First-principles data

| formula | space group | method | colour CIELAB (L*) | colour CIELAB (a*) | colour CIELAB (b*) | colour CIELAB (C*) |
|---|---|---|---|---|---|---|
| Y3Ga7Al2 | Cmmm, no. 65 | r2SCAN | 83 | 0.00 | 0.00 | 1 |
| Sr3Ni4Ga4 | I-43m | r2SCAN | 77 | -2 | 5 | 6 |
| Ca2Pt3In | R-3m, no. 166 | r2SCAN | 83 | 4 | 8 | 9 |
| Zr2Cu3Zn | P6_3/mmc, no. 194 | r2SCAN | 82 | 1 | 4 | 4 |
| ScMgRh | Pnma, no. 62 | r2SCAN | 80 | 1 | 5 | 5 |
| YPd4Au3 | Pmma | r2SCAN | 78 | 1 | 4 | 4 |
| Ca2Pt4GaAl3 | P-4m2, no. 115 | r2SCAN | 84 | 0.00 | 8 | 8 |
| Ca3NiPt8 | R-3m, no. 166 | r2SCAN | 83 | -1 | 8 | 8 |
| MgRu2Al3 | P4/mmm, no. 123 | r2SCAN | 75 | -2 | 2 | 3 |
| La2Pt3InSn4 | P-4m2 | r2SCAN | 77 | -2 | 1 | 3 |
| Cu4P | I-42m | r2SCAN | 79 | -5 | 0.00 | 5 |
| La2CoCuN | P4/mmm, no. 123 | r2SCAN | 77 | 0.00 | 5 | 5 |
| Y6Zn5Sn | Cmmm, no. 65 | r2SCAN | 78 | 0.00 | 1 | 1 |
| Pd5Ga2Sn | I4/mcm, no. 140 | r2SCAN | 81 | -3 | 4 | 5 |
| YZrCu2 | P4/mmm | r2SCAN | 74 | 0.00 | 6 | 6 |
| CrPt2Sn4 | R-3m, no. 166 | r2SCAN | 79 | -2 | -2 | 3 |